Compound	Case	Method	Remark	Total Bader charge Q of the gas-derived atoms in the adsorbed-product structure [e]
clean wurtzite ZnO(10-10) surface	etch step *ZnBr + *O + HBr(g) → *ZnBr-Br + *O-H, where Br is shared with Zn (HBr splitting its H-Br bond; once the site has reacted with 1 HBr), 1.34 nm² supercell	r²SCAN+rVV10	charges from the smooth valence density	0.07